DFT results

hexagonal Eu(OH)Cl (space group P63mc) by DFT (r2SCAN) => energy above hull (E_hull) 0.0 meV/atom, atomization energy per atom 4.46 eV per atom, crystallographic density D_x 4.72 g/cc
SrLuCuSe3 (space group Cmcm) by DFT (r2SCAN) => energy above hull (E_hull) 0.0 meV/atom, atomization energy per atom 4.69 eV per atom, crystallographic density D_x 6.56 g/cc